Simulation summary

Sc7Hf2TaN10 [P2/m], (301) surface by DFT (r2SCAN) -> WF 2.11 eV
NdZn2Ge2 [I4/mmm, #139], (116) surface plane by DFT (r2SCAN) -> WF 3.93 eV
W2ReTc [Fm-3m], (331) surface by DFT-PBEsol -> WF 4.69 eV
Li4CuAgSb2 [P2/m], (100) surface by r²SCAN+rVV10 -> WF 2.33 eV
CaPd5 [P6/mmm], (11-21) surface by DFT (r2SCAN) -> WF 4.47 eV
MgNiSi [Pnma, #62], (100) surface plane, spin polarisation off by DFT (r2SCAN) -> WF 3.25 eV
Sc4SbI5 [C2/m, #12], (20-1) surface plane by DFT-PBEsol -> WF 3.40 eV
LiYAlB6 [Pmma], (012) surface by DFT (r2SCAN) -> WF 3.50 eV
CaY2S3 [C2/m], (10-1) surface by DFT (r2SCAN) -> WF 2.02 eV
Pt2Te3 [R-3m, #166], (0001) surface plane by r²SCAN+D4 -> WF 4.62 eV
SrOsRhP2 [I-4m2, #119], (001) surface plane by DFT (r2SCAN) -> WF 1.66 eV
Ru2VSi [P4/mmm, #123], (110) surface plane by DFT (r2SCAN) -> WF 4.57 eV
La5Ge3N [P4/ncc, #130], (101) surface plane by DFT-PBEsol -> WF 2.69 eV
Sc3Hf2TaB12 [P6/mmm], (11-22) surface by DFT (r2SCAN) -> WF 4.03 eV
NdCrB4 [Cmmm, #65], (010) surface plane by DFT (r2SCAN) -> WF 2.69 eV
WOs [Pmma, #51], (100) surface plane by DFT (r2SCAN) -> WF 4.87 eV
NiZnAl4 [P4/mmm], (103) surface, no spin by DFT (r2SCAN) -> WF 4.15 eV
KTlPb [P4/nmm, #129], (001) surface plane by DFT (r2SCAN) -> WF 2.54 eV
FeNi2 [Immm, #71], (101) surface plane by DFT (r2SCAN) -> WF 4.98 eV
LaI2 [I4/mmm, #139], (001) surface plane by r²SCAN+rVV10 -> WF 3.84 eV
NbW3 [Pm-3n, #223], (310) surface plane by DFT (r2SCAN) -> WF 4.27 eV
hexagonal BaZrSe3, (11-20) surface plane by r²SCAN+rVV10 -> WF 5.14 eV
HfZrIr2Sb2 [P-4m2, #115], (112) surface plane by DFT (r2SCAN) -> WF 4.10 eV
Li4Cu2O [P4/nmm, #129], (113) surface plane by DFT (r2SCAN) -> WF 2.52 eV